First-principles data

MACE-MPA-0 (machine-learned potential) gives tetragonal FeNbZr (P4/mmm) (superlattice with a 1 + 1 repeat) an arithmetic mean of the Voigt and Reuss shear moduli of 32.67 GPa, a Hill-averaged Young's modulus of 91.16 GPa, an isotropic Poisson ratio (VRH) of 0.395, a polycrystalline P-wave velocity of 4.918 km s⁻¹, a transverse sound velocity v$_t$ of the polycrystalline aggregate of 2.048 km s⁻¹ and a Debye temperature from elastic wave velocities of 268.0 K.
MEAM (force field) predicts that tetragonal Fe$_2$CoMn (P4/mmm) (superlattice with a 1 + 1 repeat) has an arithmetic mean of the Voigt and Reuss shear moduli of 78.47 GPa, a Hill-averaged Young's modulus of 205.7 GPa, an isotropic Poisson ratio (VRH) of 0.311, a polycrystalline P-wave velocity of 5.997 km s⁻¹, a transverse sound velocity v$_t$ of the polycrystalline aggregate of 3.143 km s⁻¹ and a Debye temperature from elastic wave velocities of 459.9 K.